WGeSi (space group I4mm) by DFT (PBE) → lattice constant a 3.285 Å, lattice constant c 8.082 Å, density 10.83 g/cm³, mean distance to the nearest neighbour 2.648 Å, shortest distance from W to its first shell of neighbours 2.652 Å, longest distance from W to its first shell of neighbours 2.763 Å